compound & functional & remark & segregation energy relative to the most stable site in bulk Ag (negative = favourable) [eV] \\
\hline
C transport along the Σ11 (113)/[1-10] symmetric tilt grain boundary in face-centred cubic Ag & RPBE & the same calculation in r2SCAN missed its lab check & -0.18 \\